Computed values

La at the Σ3 (112)[1-10] symmetric tilt grain boundary of bcc Mo, one solute atom per 0.73 nm²
functional: GGA-PBEsol
remark: only its sign in r2SCAN was checked against measurements
Rice-Wang embrittlement energy per solute atom, signed negative for embrittlers and positive for cohesion enhancers, solute at its lowest-energy site on either fracture surface: -4.11 eV